Computed values

crystal & space group & case & functional & remark & result \\
\hline
Ce-doped m-Hf₀.₅Zr₀.₅O₂ (P21/c), 12.5 cat% Ce & - & +2% biaxial strain relative to the polar phase's (001) plane, lowest-energy orientation for this phase, one Hf₁₄Zr₁₄Ce₄O₆₄ SQS cell & r2SCAN+rVV10 & - & effective coordination number around Ce 6.6; mean interatomic distance from Ce to its bonded neighbors 2.255 angstrom; effective coordination number around Hf 6.6; mean interatomic distance from Hf to its bonded neighbors 2.131 angstrom; effective coordination number around Zr 6.7; mean interatomic distance from Zr to its bonded neighbors 2.144 angstrom \\
H transfer from adsorbed CH₃CH₂OH to adsorbed acac, giving Hacac* + CH₃CH₂O*, on Mo(110) & - & Hacac: acetylacetone (enol), acac: acetylacetonate & harmonic transition-state theory on RPBE//rev-vdW-DF2 & - & log₁₀(k_−1/s⁻¹), reverse step, per site with θ = 1 for each reacting adsorbate, T = 300 °C 9.1 \\
CoSi2 & Fm-3m & free-standing 3.07 nm thick (111) film, 30 atomic layers, both faces Si-terminated and cut 0.77 Å above the next Co layer, with 8.2 O atoms/nm² adsorbed in an ordered layer on the top face, 300 K, current along [10-1], by projection on atomic spheres & r²SCAN & - & fraction of the ballistic conductance carried by layer 12 from the top (Si) 1.0 %; fraction of the ballistic conductance carried by layer 13 from the top (Si) 0.9 %; fraction of the ballistic conductance carried by layer 14 from the top (Co) 7.2 %; fraction of the ballistic conductance carried by layer 15 from the top (Si) 1.0 %; fraction of the ballistic conductance carried by layer 16 from the top (Si) 1.0 %; fraction of the ballistic conductance carried by layer 17 from the top (Co) 6.9 % \\
gas-phase reaction GaCl2(NEtMe) → GaCl2(NHMe) + C2H4 & - & - & transition-state theory on PBE0-D3(BJ) & not checked against measurements & log10(k∞/s⁻¹) at 200 °C -19.0; log10(k∞/s⁻¹) at 300 °C -13.4; log10(k∞/s⁻¹) at 400 °C -9.4 \\
β-Si₃N₄(0001) functionalized with NH₂ at 6.0/nm² and NH at 6.0/nm² & - & band of the antisymmetric N-H stretch of hydrogen-bonded NH2 bonded to Si (one mode per cell) at the reacting site after the step N-H* + HfCp(NMe2)3 → N-Hf(C5H5)(NMe2)2* + HNMe2, 1.5 nm² surface cell & r2SCAN+rVV10 & the product may have lower forms & d_avg of the bonds involved in the stretching mode 1.013 angstrom; longitudinal Cartesian force constant between the bonded atoms 41.1 eV/Å²; H···N H-bond distance 2.20 angstrom \\
gas-phase dissociative ionization e⁻ + SiF(OMe)2 → Si(OMe)2 + F⁺ + 2 e⁻ & - & - & PBE0-D3(BJ)//ωB97X-D3(BJ) & not checked against measurements & 0 K thermochemical limit for the reaction 21.96 eV \\
dissociation of CH₄* into CH₃* and H* on the Si-terminated TiSi(210) surface (lattice parameters b < c < a) & - & - & RPBE//rev-vdW-DF2 & the reactant is unbound in this method, so this means little & ETS − EIS, with the adsorbed reactant as initial state 1.30 eV \\
Si(100) (2×1) reconstructed surface with every dimer atom capped by one Cl & - & BCl3 adsorbed, surface cell area 1.18 nm² & rev-vdW-DF2//r2SCAN+rVV10 & not checked against measurements & adsorption energy of the intact molecule, negative when bound -0.23 eV \\
Si–Ge oxidation by H₂O₂(aq) in SiGe modeled as the SiH₂(OH)-Ge(SiH₃)₃ cluster & - & 1 M etchant, 3 extra explicit solvent waters, competing path to the lowest found, oxidation in multiple steps & PBE0-D3(BJ)/SMD//B3LYP-D4 & this method missed its lab check; ωB97M-V's barriers for Ge and SiGe are far above those from measured etch rates & ΔG‡(25 °C, largest rise from reactants or any earlier minimum) 77.9 kJ/mol \\
the gas-phase ion-pair formation e⁻ + PF5 → PF4⁺ + F⁻ + e⁻ & - & - & r2SCAN-D4//ωB97X-D3(BJ) & not checked against measurements & 0 K thermochemical limit for the reaction 9.87 eV \\
Ti-substituted Zn₀.₆₇Mg₀.₃₃O in the rocksalt structure (cation-site occupancy: 2.08% Ti, 2.08% compensating vacancies) & - & fully relaxed Zn₃₀Mg₁₆TiO₄₈ supercell, one special quasi-random structure & r²SCAN & not checked against measurements & a-axis lattice parameter 4.246 angstrom \\
clean Si(001)-2×1, with its top layer of Ge & - & reaction Pb (adatom) + Ge (top layer) → Pb (top layer) + Ge (adatom) (incorporation of an adatom), 2.36 nm² cell & r2SCAN+rVV10 & - & Hirshfeld charge of the Pb atom (as an adatom) 0.28 e; Hirshfeld charge of the Pb atom (in the top layer) 0.11 e \\
2H-aluminium nitride & - & complex of an aluminum vacancy and hydrogen in an interstitial position, charge +1, spin 3/2, about Cs symmetry, nucleus: Al with 4 N at 1.87 to 1.88 Å, 1.88 Å from the atom with the most spin, mean of 2 alike, the higher in isotropic coupling's size of 2 such & HSE & a state with opposed spins is lower; the ground state is unsure; the sign means little, as η is near 1 & aluminum-27 nuclear quadrupole coupling eQV_zz/h 3.02 MHz; electric field gradient asymmetry parameter 0.98 \\
cubic rhodium aluminide & Pm3̄m & free-standing 0.58 nm diameter [100] nanowire, 6 atoms/cell, cell formula Al₃Rh₃, 300 K, I ∥ wire axis & PBEsol on rescaled r2SCAN geometries & not checked against measurements & conductance in the ballistic limit 3.28 G₀; ballistic conductance per unit area 0.960 ×10¹⁵ S/m²; ballistic conductance per unit area normalised by its bulk value 1.99; conductivity relative to bulk at the same constant relaxation time 1.43 \\
adsorbate-free monoclinic HfO₂(1̄11) surface & - & ordered monolayer of the carboxylic acid C11H5F17O2 (R-COOH → RCOO* + H*, R = 1H,1H,2H,2H-perfluorodecyl, H* on a surface anion) & r2SCAN+rVV10 on rev-vdW-DF2 geometries & not checked against measurements; a small difference, which magnifies errors & reaction energy per additional molecule as coverage goes from 2.29 to 3.44 nm⁻² (negative if favourable) -2.9 eV \\
clean NiSi(010) (Pnma setting, b the shortest axis) & - & reaction HfCl4 → HfCl3* + Cl* (with further changes of bonds), surface cell area 1.13 nm² & r2SCAN+rVV10 & the slab has a lower form & dTS(Hf–Cl) of the bond cleaved in the reaction 3.56 angstrom; TS imaginary frequency (lower bound) 27 1/cm; ΔZPE‡ relative to the separated reactants 0.02 eV \\